Simulation summary

| Compound | Symmetry | Functional | Remark | ΔH_mix relative to TaNbN₂ (P321) and TaVN₂ (P321) [meV per atom] |
|---|---|---|---|---|
| trigonal Ta₃Nb₂VN₆ | #150 | vdW-DF-cx | doubtful: it includes the strain energy of another functional's geometry | 1.292 |